Simulation summary

BaHfF6 (space group Fm-3m) was studied in PBE0, where its magnetic moment equals 0.00 Bohr magnetons per atom.
Within r2SCAN+U, tetragonal mercury nickel oxide (HgNi2O4) (space group I41/a) is found to have a magnetic moment of 0.29 Bohr magnetons per atom.
Within PBE, orthorhombic MnAu2 intermetallic (space group Cmmm) is found to have a magnetic moment of 1.41 Bohr magnetons per atom. Experimentally, MnAu2 (tetragonal, I4/mmm) has a saturation moment per atom of 1.13 μB (in a saturating field, field-induced ferromagnetic state, fields up to 300 kOe, pulsed-field magnetization).
monoclinic rubidium yttrium bromide (Rb3YBr6) (space group P21/c) was studied in r2SCAN+rVV10, where its magnetic moment equals 0.00 Bohr magnetons per atom.
TlMgBr3 (space group Pnma) was studied in HSEsol, where its magnetic moment equals 0.00 Bohr magnetons per atom.
Within r2SCAN+rVV10, CuNb2S4 (space group Pmc21) is found to have a magnetic moment of 0.00 Bohr magnetons per atom.
Within r2SCAN+rVV10, tetragonal P3BrCl14 (space group I4/m) is found to have a magnetic moment of 0.00 Bohr magnetons per atom.
Within r2SCAN, HfNbIr3Zn (space group P4/nmm) is found to have a magnetic moment of 0.00 Bohr magnetons per atom.
Within r2SCAN, orthorhombic tin selenide (SnSe) (space group Pmmn) is found to have a magnetic moment of 0.00 Bohr magnetons per atom.
orthorhombic K3BO3 (space group Cmcm) was studied in PBE, where its magnetic moment equals 0.00 Bohr magnetons per atom.
Within r2SCAN+U, trigonal strontium nickel osmium oxide (SrNiOsO6) (space group P312) (remark: the magnetic order is undecided) is found to have a magnetic moment of 0.22 Bohr magnetons per atom.
Within r2SCAN+U, monoclinic cobalt chromium oxide (Co2Cr2O7) (space group C2/m) is found to have a magnetic moment of 0.00 Bohr magnetons per atom.